DFT-PBEsol gives KAgO2 (space group C2/m) a formation enthalpy of -0.75 eV per atom.

DFT (LDA) predicts that Ti2Pt2GeSi (space group R3m) has a formation enthalpy of -0.96 eV per atom.

r2SCAN+rVV10 gives trigonal CaMg2Sb2O8 (space group P-3) a formation enthalpy of -2.16 eV per atom.

MACE-MPA-0 (machine-learned potential) predicts that calcium ferrite-type SrSc2O4 has a formation enthalpy of -3.49 eV per atom.

PET-OMAD-S (machine-learned potential) predicts that orthorhombic BaAg2AlS4 (space group I222) has a formation enthalpy of -0.95 eV per atom.

MACE-MPA-0 (machine-learned potential) gives tetragonal PtPd (space group I4_1/amd) a formation enthalpy of -0.03 eV per atom.

DFT-r2SCAN gives orthorhombic ZnGaPO (space group Pca2_1) a formation enthalpy of -0.98 eV per atom.

DFT (LDA) predicts that Sr3OS2 (space group P-3m1) has a formation enthalpy of -2.49 eV per atom.